We ran PBEsol on Bi₂ErLi₃ (P3̄m1, No. 164) and found that its density is 7.567 g/cm³, its mean distance to the nearest neighbour is 2.866 Å, its lattice constant a is 4.645 Å, its lattice constant c is 7.118 Å and its mean distance from the Er site to its 14 nearest neighbours is 3.434 Å.
When PdAlO2 (R-3m) is calculated with r²SCAN, the density is 6.627 g/cm³, the mean distance to the nearest neighbour is 1.928 Å, the lattice constant a is 2.830 Å, the lattice constant c is 17.93 Å and the mean distance from the Al site to its 6 nearest neighbours is 1.895 Å.
When BSi2As (I-42d) is calculated with r²SCAN, the density is 3.631 g/cm³, the mean distance to the nearest neighbour is 2.117 Å, the lattice constant a is 5.084 Å, the lattice constant c is 10.04 Å and the mean distance from the As site to its 4 nearest neighbours is 2.389 Å.
When PdB₄ (R3̄m, No. 166) is calculated with r²SCAN, the density is 6.044 g/cm³, the mean distance to the nearest neighbour is 1.777 Å, the lattice constant a is 2.914 Å, the lattice constant c is 16.78 Å and the mean distance from the Pd site to its 8 nearest neighbours is 2.307 Å.
When Ni₃Zr₈Ge (P422, No. 89) is calculated with r²SCAN, the density is 7.189 g/cm³, the mean distance to the nearest neighbour is 2.707 Å, the lattice constant a is 6.570 Å, the lattice constant c is 5.235 Å and the mean distance from the Ni site to its 10 nearest neighbours is 2.747 Å.
When InPd₃ (Pm3̄m, No. 221) (+1% uniaxial strain parallel to [001]) is calculated with r²SCAN, the density is 11.26 g/cm³, the mean distance to the nearest neighbour is 2.815 Å, the shortest distance from In to its first shell of neighbours is 2.815 Å, the longest distance from In to its first shell of neighbours is 2.836 Å and the mean transverse strain is -0.442 %.
We ran r²SCAN on Ca2Ag2Al (Immm) and found that its density is 4.478 g/cm³, its mean distance to the nearest neighbour is 2.879 Å, its lattice constant a is 4.483 Å, its lattice constant b is 5.828 Å, its lattice constant c is 9.166 Å and its mean distance from the Ca site to its 15 nearest neighbours is 3.464 Å.
We ran PBEsol on SrCaF4 (I41/amd) and found that its density is 3.868 g/cm³, its mean distance to the nearest neighbour is 2.393 Å, its lattice constant a is 5.602 Å, its lattice constant c is 11.15 Å and its mean distance from the Ca site to its 4 nearest neighbours is 2.379 Å.
When TiRuAl2 (F-43m) (-1.2% biaxial strain in the (001) plane) is calculated with r²SCAN, the density is 5.912 g/cm³, the mean distance to the nearest neighbour is 2.646 Å, the shortest distance from Ti to its first shell of neighbours is 2.646 Å, the longest distance from Ti to its first shell of neighbours is 2.646 Å and the strain normal to the (001) plane is 1.997 %.
We ran r²SCAN on SnCuAu₄ (Cmmm, No. 65) and found that its density is 15.43 g/cm³, its mean distance to the nearest neighbour is 2.827 Å, its lattice constant a is 4.233 Å, its lattice constant b is 11.74 Å, its lattice constant c is 4.201 Å and its mean distance from the Sn site to its 12 nearest neighbours is 2.885 Å.
We ran PBEsol on Y₂NBi (P4/nmm, No. 129) and found that its density is 7.338 g/cm³, its mean distance to the nearest neighbour is 2.478 Å, its lattice constant a is 4.508 Å, its lattice constant c is 8.925 Å and its mean distance from the Y site to its first shell of neighbours is 2.321 Å.
When C₄Te₆ (P2₁/c, No. 14) is calculated with rVV10, the density is 4.912 g/cm³, the mean distance to the nearest neighbour is 1.936 Å, the lattice constant c is 11.39 Å and the mean distance from the Te site to its first shell of neighbours is 2.108 Å.